First-principles data

PBE gives Ir_Ni^{0} in tetragonal IrNiAs (P4/nmm, no. 129) (supercell of 24 atoms) (remark: doubtful) an electronic DOS in a window of about ±0.4 eV centered on the Fermi energy of 0.341 states/eV per atom.